Ni-Zn-Ga compound Ni5Zn4Ga in P4/mmm, tetragonal by r²SCAN => elastic modulus c11 242 GPa, elastic modulus c12 113 GPa, elastic modulus c13 161 GPa, elastic modulus c33 188 GPa, elastic modulus c44 118 GPa, elastic modulus c66 82.4 GPa
La-Rh-Pd compound La4Rh3Pd in Pmm2, orthorhombic by r²SCAN => elastic modulus c11 117 GPa, elastic modulus c12 72.4 GPa, elastic modulus c13 58.2 GPa, elastic modulus c22 99.2 GPa, elastic modulus c23 73.2 GPa, elastic modulus c33 92.7 GPa